| Crystal | Symmetry | Case | Functional | Remark | Isotropic hyperfine parameter a(⁹³Nb) [MHz] |
|---|---|---|---|---|---|
| monoclinic HfO2 | P21/c | Nb on Hf's site, charge -1, spin 1, about C1 symmetry, nucleus: Nb with 7 O at 2.11 to 2.28 Å, part of the defect and with the most spin | r2SCAN on HSE06 geometries | transition-metal guests' couplings missed their lab check; much of the isotropic part may be the PAW potential's error; the PAW potential put a test molecule's isotropic part far off; the orbital term is left out, and may be large; in a test radical the isotropic part was over 25% off the all-electron value | -248 |
| c-silicon | - | Nb<sub>i</sub>, charge +2, spin 3/2, about Td symmetry, nucleus: Nb with 10 Si at 2.49 to 2.79 Å, part of the defect and with the most spin | DD-PBE0 on HSE06 geometries | transition-metal guests' couplings missed their lab check; sensitive to the k-mesh; much of the isotropic part may be the PAW potential's error; the PAW potential put a test molecule's isotropic part far off; the orbital term is left out, and may be large | -44.4 |